Simulation summary

1. Cs2BeO2 (010) (C2/m), 5.9 Å film: HSE06 mean nearest-neighbour (NN) spacing 2.013 Å, film thickness measured between the outermost atomic centers 3.406 Å, minimum atomic pair distance r_min 1.505 Å
2. LaIrAl3, (100)-oriented film, about 9 Å thick, with Ge for the outermost Al: PBEsol mean nearest-neighbour (NN) spacing 2.590 Å, distance between the outermost atomic planes 6.667 Å, distance from a substituted site to the nearest host atom in the film 2.457 Å
3. TaWReS6 (Cm), sheet, 3 layers: r2SCAN+D3(BJ) mean nearest-neighbour (NN) spacing 2.399 Å, distance between the outermost atomic planes 15.60 Å, average interlayer spacing 6.209 Å
4. MnAl4, (110)-oriented film, about 9 Å thick ({210} on the underlying cubic axes), with In for the outermost Al: PBEsol mean nearest-neighbour (NN) spacing 2.641 Å, distance between the outermost atomic planes 8.856 Å, distance from a substituted site to the nearest host atom in the film 2.855 Å